Calculated properties

Ru2B3 (P6_3/mmc), under +3.38% shear between [11-20] and [0001] / r2SCAN / DOS within ~0.2 eV of EF 0.192 states/eV per atom / E_strain 6.797 meV/atom / shear stress 6.849 GPa
ScPt5Sb (P4/mmm), at 4.5 GPa / PET-OMat-S (machine-learned potential) / volume per atom 17.2 Å³ per atom
LiLaSe2 (R-3m) / HSE06 / computed Eg 2.47 eV
GaSb4P2As3 (R3m) / r2SCAN / DOS within ~0.2 eV of EF 0.125 states/eV per atom
RaSrCaFeO6 (F-43m) / PBEsol+U / DOS within ~0.2 eV of EF 0.468 states/eV per atom / electron spin polarization in an energy window around EF -80.91 % / highest spin magnetic moment among all atomic sites 2.899 μ_B
α-tellurium(IV) oxide (P4_12_12) / DD-RSH-CAM / optical absorption threshold at 10 per micron 5.060 eV / power reflection coefficient at 589 nm 13.73 % / n(589 nm) 2.178 / optical constant k at λ = 589 nm 0.000 / n(193 nm) 2.602 / optical constant k at λ = 193 nm 1.322; vs experimental value: refractive index = 2.26 (at 633 nm)
Hg2Sn2AsSb3 (Amm2) / r2SCAN / DOS within ~0.4 eV of EF 0.225 states/eV per atom / total energy with respect to the C2-ordered phase 41.31 meV/atom
Sb2AsTe (C2/m), under +3% shear between [010] and [100] / LDA / DOS within ~0.4 eV of EF 0.574 states/eV per atom
BaMg2P2O8 (P-3), biaxially strained by -1% in the (0001) plane / PBEsol / volume per atom 15.1 Å³ per atom
Ag3Pd5 (Imm2) / LDA / computed Eg 0.00 eV
CdAlF5 (Immm) / TM / computed Eg 4.81 eV
LaGeTe3 (P-31m) / rev-vdW-DF2 / computed Eg 0.54 eV